Compound & Space group & System & Functional & Remark & Result \\
\hline
WSe2 & - & lattice Se atom given an initial recoil energy, 2H polytype, bonded to 3 W, 150-atom cell at 0 K, at r2SCAN+rVV10's lattice, kicked about 3° off the line of one of its bonds, towards that neighbour, 3° from pointing at a bonded neighbour, 46° from the c axis, on a line that passes 0.1 Å from the W atom 2.5 Å ahead & r2SCAN molecular dynamics & not checked against measurements & TDE for any surviving defect 34.2 eV; threshold displacement energy for Frenkel pair formation (not necessarily involving the struck atom) 34.2 eV \\
α-Al2O3 & - & pair made of substitutional La on the Al site and substitutional Zn on the Al site, charge 0, spin 1/2, about C1 symmetry, nucleus: O with 4 Al at 1.85 to 1.98 Å, 2.54 Å from the atom with the most spin & HSE & - & p-projected spin magnetization within the atom's PAW sphere 0.028 electrons \\
m-HfO2 & - & pair made of substitutional Nb on the Hf site and a vacant O site, charge -1, spin 1, on the O site with 4 Hf at a mean 2.20 Å, about C1 symmetry, nucleus: Nb with 6 O at 2.12 to 2.26 Å, part of the defect and with the most spin & HSE & not checked against measurements & ⁹³Nb quadrupole coupling constant e²Qq/h -29.1 MHz; EFG asymmetry (Vxx − Vyy)/Vzz 0.89 \\
transition structure for RuH(CH2CHCHCH2)(CH3)(CO)2 formation from Ru(CH2CHCHCH2)(CO)2 and CH4 by gas-phase oxidative addition & - & singlet path, step 2 of 2 & ωB97X-D3(BJ) & - & C-H bond length (bond that breaks during the reaction) 1.65 Å; Mayer bond order of the C–H bond broken in the reaction 0.26; r(Ru–C) for the bond made in the reaction 2.23 Å; Mayer bond order for the ruthenium–carbon bond established in the course of the reaction 0.71; r(Ru–H) for the bond made in the reaction 1.59 Å; Mayer bond order for the ruthenium–hydrogen bond established in the course of the reaction 0.63 \\
amorphous gallium zinc oxide with an atomic Ga:Zn ratio of 1:2 & - & O atom (bonded to 3 Zn; 2.06 Å from the defect) at interstitial H (charge -1; as a hydroxyl; nearest metals Zn at 2.4 Å, Zn at 2.4 Å, Zn at 2.7 Å, Zn at 2.9 Å and Ga at 3.3 Å) & r²SCAN & such values missed their lab check; a learned potential made the glass; metals trap two of the electrons, and in HSE06 such forms are almost never as stable as charge +1; includes a lasting rearrangement of the glass & ¹⁷O quadrupole coupling C_Q (eQV_zz/h) 3.49 MHz; electric-field-gradient (EFG) asymmetry η 0.30 \\
bare α-quartz SiO2(0001), closed by siloxane bridges & - & etch step (*O)SiF3 + Cl2(g) → *OCl + SiClF3(g) (Cl2 breaking the last Si-O back bond; once the site has reacted with 3 HF), 1.44 nm² cell & HSE06-D3(BJ)//r2SCAN+rVV10 with a CCSD(T) cluster correction & not checked against measurements & adsorption energy E_ads before reaction (negative = exothermic) -0.23 eV; ΔE (separated reactants → separated products) 1.46 eV; reaction energy before product desorption (relative to isolated reactants) 1.23 eV; desorption energy E_des of the volatile product 0.23 eV \\
polar orthorhombic (Pca21) HfO2 with Tm on 12.5% of the cation sites and compensating vacancies on 3.12% of the O sites & - & stress-free, one quasi-random Hf28Tm4O62 cell, uniform polarization reversal with the polar and spacer layers swapping roles & r2SCAN+rVV10 & not checked against measurements & polarization reversal barrier 50.3 meV per formula unit; energy of the polarization-reversed state with respect to the starting state, for a fixed dopant arrangement 38.7 meV per formula unit; switched charge density along c divided by two (Ps) 44.1 μC cm⁻² \\
the reaction HCOOH* → CHOH* + O* on Rh(211) precovered with 1.7 (MeCp) per nm² & - & 1.78 nm² cell & r2SCAN+rVV10//rev-vdW-DF2 & the same calculation in rev-vdW-DF2 missed its lab check on clean surfaces' barriers; the layer has a lower arrangement that the search missed; the slab's lower magnetic state isn't used; the clean surface's cell may differ in width & ΔETS relative to the clean surface (gas-phase reference for both) -0.07 eV \\
IrO2 & P42/mnm, no. 136 & bound C–vacancy pair, with the vacancy on the O site,, C next to 3 Ir and 1 O & r²SCAN & - & q_Bader(C) -0.32 e; QTAIM atomic basin volume of C 9.2 Å³ \\
erbium-doped Hf0.5Zr0.5O2, antipolar orthorhombic phase (Pbca), 6.25% of cation sites doped, 1.56% of oxygen sites vacant as compensation & - & clamped to the polar phase's (001) plane at +2% biaxial strain, in its own lowest orientation, one quasi-random Hf15Zr15Er2O63 cell & r2SCAN+rVV10 & not checked against measurements & relative energy with respect to the ferroelectric Pca2_1 film -23.1 meV per formula unit \\
baddeleyite (ZrO2) & - & pair made of substitutional Si on the Zr site and a vacant O site, charge +1, spin 1/2, on the O site with 3 Zr at a mean 2.09 Å, about C1 symmetry, nucleus: O with 1 Si at 1.70 Å and 3 Zr at 2.22 to 2.64 Å, 3.85 Å from the atom with the most spin & DD-PBE0 on HSE06 geometries & this charge is never the stable one & ¹⁷O isotropic hyperfine coupling constant -10.3 MHz; anisotropic part b of the ¹⁷O hyperfine interaction (A∥ = a_iso + 2b) -3.48 MHz; ¹⁷O CQ -3.75 MHz; net spin within the atom's Voronoi cell 0.061 electrons \\
polar Pca2₁ phase of Hf0.5Zr0.5O2 with 3.12 cat.% Ba and compensating vacancies on 1.56% of O sites & - & clamped to the polar phase's (001) plane at -1% biaxial strain, in its own lowest orientation, one quasi-random Zr16Hf15BaO63 cell & r2SCAN+rVV10 & not checked against measurements & shortest lattice parameter of the pseudocubic cell 4.992 Å; length of the middle pseudocubic axis 5.123 Å; longest pseudocubic lattice parameter 5.219 Å \\
gas-phase protolysis TaH3Cp2 + HBr → TaH3CpBr + CpH & - & - & PW6B95-D3(BJ)//ωB97X-D3(BJ) & the same calculation in ωB97M-V missed its lab check on transition metals' reaction enthalpies & ΔH_rxn at 298 K 75.2 kJ/mol \\
fluorinated wz-ZnO(10-10), 11.9 F nm⁻² & - & ligand transfer F* + CF3COOH → CF3COO* + HF, which hands CF3COO to a top Zn atom (originally bonded to 4 F and 1 O), 1.34 nm² cell & HSE06-D3(BJ)//r2SCAN+rVV10 & not checked against measurements; the product has a lower form; the surface is metastable, as it has a lower form & ΔE_rxn (separated reactants → separated products) -0.06 eV; ΔE_des of the gaseous product 0.47 eV \\
amorphous gallium zinc oxide with an atomic Ga:Zn ratio of 2:1 & - & Ga atom (bonded to 4 O; to 5 O without the defect; 2.47 Å from the defect) at an O vacancy holding one H (charge +1; as H on metal; the missing O was bonded to 2 Ga and 1 Zn; nearest metals Ga at 2.1 Å, Zn at 2.4 Å, Ga at 2.5 Å, Ga at 2.6 Å and Zn at 3.2 Å) & r²SCAN & such values missed their lab check; a learned potential made the glass & quadrupole interaction constant C_Q of the ⁷¹Ga nucleus 14.7 MHz; electric-field-gradient (EFG) asymmetry η 0.66 \\
aqueous conversion of [Co(C4H5NO4)(H2O)3] (octahedral, quartet, ligand bound by 1 amine N and 2 carboxyl O) to [Co(C4H5NO4)(H2O)4] (octahedral, quartet, ligand bound by 1 amine N and 1 carboxyl O) & - & balanced by liquid water; ligand, in any protonation state: L-aspartate & ωB97M-V/SMD//B3LYP-D4 with no outer waters & not checked against measurements & standard Gibbs free energy change at 25 °C 20.0 kJ/mol \\
additional indium atom in the amorphous WSi2 matrix & - & relaxed from the largest voids, mean over sites & PBEsol on r2SCAN geometries & not checked against measurements; a learned potential made the glass & heat of solution relative to bulk In 1.12 eV \\
amorphous indium gallium oxide with an atomic In:Ga ratio of 1:2 & - & In atom (bonded to 6 O at 2.14 to 2.23 Å), defect-free, quenched sample 5 & r2SCAN with semicore states & such values missed their lab check, which had only other elements; a learned potential made the glass & ¹¹⁵In NQCC (C_Q) -143 MHz \\
the gas-phase oxidative addition Cu(hfac) + SiH2Cl2 → Cu(SiH2Cl)(hfac)Cl & - & hfac: hexafluoroacetylacetonate & ωB97M-V//ωB97X-D3(BJ) & this method missed its lab check on transition metals' reaction enthalpies; a species has a lower, rearranged form; a species is a high-lying triplet, not what would really form & ΔH_rxn at 298 K 182.1 kJ/mol; molar Gibbs energy change on reaction at 100 °C and a pressure of 1 bar 236.7 kJ/mol; molar Gibbs energy change on reaction at 200 °C and a pressure of 1 bar 253.1 kJ/mol; molar Gibbs energy change on reaction at 300 °C and a pressure of 1 bar 269.6 kJ/mol; molar Gibbs energy change on reaction at 400 °C and a pressure of 1 bar 286.1 kJ/mol \\
C interstitial near the Al2O3/4H-SiC(0001) interface & - & 3.1 Å into the amorphous Al2O3 from interface 1, the Si face, (0001), of 4H-SiC against Al2O3, bonded to 1 Al + 2 O at charge +2, bonded to 4 Al at charge -4 & HSE & one site in one model; its depth differs with its charge & total spin magnetisation in charge state +2 0.00 μB; length of the shortest bond formed by the C atom, with O, charge state +2 1.277 Å; intrinsic atomic orbital charge, C atom, q = +2 0.30 e \\
Ni(111) (clean surface) & - & ordered monolayer of the carboxylic acid C13H26O2 (R-COOH → RCOO* + ½ H2, R = dodecyl), 3.85 molecules per nm², 1 per cell & optB88-vdW on rev-vdW-DF2 geometries & not checked against measurements; noisy by about 0.05 eV & WF of the uncoated surface 5.39 eV \\
TaAs & I41md, no. 109 & self-supporting film (orientation (001), thickness 0.59 nm), 4 atomic layers, unlike faces with the top one Ta-terminated, with 8.4 H atoms/nm² adsorbed in an ordered layer on the top face, 300 K, current along the more conductive in-plane <100> axis & PBEsol on rescaled r2SCAN geometries & not checked against measurements; functionals differ widely on its moments & Sharvin conductance per width GSh/W at a Fermi-level offset of -0.2 eV 4.51 G₀/nm; Sharvin conductance per width GSh/W at a Fermi-level offset of -0.1 eV 5.03 G₀/nm; Sharvin conductance per width GSh/W at a Fermi-level offset of +0.1 eV 3.88 G₀/nm; Sharvin conductance per width GSh/W at a Fermi-level offset of +0.2 eV 3.01 G₀/nm \\
a Se vacancy near the interface of amorphous Al2O3 on monolayer WSe2 & - & 1.5 Å into the monolayer WSe2 from interface 2, at a site bonded to 3 W, Fermi level at the VBM of monolayer WSe2, against trigonal Se & HISS & one site in one model; not converged with the cell's size; not checked against measurements & ΔEf, charge state -2 6.13 eV \\
β-Si3N4(0001) surface with 6.0 NH2/nm² and 6.0 NH/nm² & - & reaction N-H* + TiF4 → N-TiF3* + HF (first ligand exchange), 1.50 nm² cell & HSE06-D3(BJ)//r2SCAN+rVV10 & - & slab ε_LUMO referenced to the vacuum level (after the step, any evolved gas removed) -2.37 eV \\